| Compound | Space group | Functional | Result |
|---|---|---|---|
| elpasolite K$_{2}$LiAlH$_{6}$ | - | G₀W₀@r2SCAN (without spin-orbit coupling, for such light atoms) | minimum vertical band gap from one-shot GW with spin-orbit coupling 5.67 eV; calculated difference between the direct and fundamental band gaps (G0W0+SOC) 0.51 eV |
| Rb$_{2}$LiInI$_{6}$ | #225 | r2SCAN+rVV10 | electron effective mass for density of states calculations 0.26 mₑ; smallest principal value of the conduction-band effective mass tensor 0.28 mₑ; maximum directional electron effective mass 0.28 mₑ; splitting between the lowest and next conduction bands at the conduction band minimum 3.31 eV; m*$_{DOS}$,h 4.60 mₑ; smallest principal effective mass of holes 1.12 mₑ |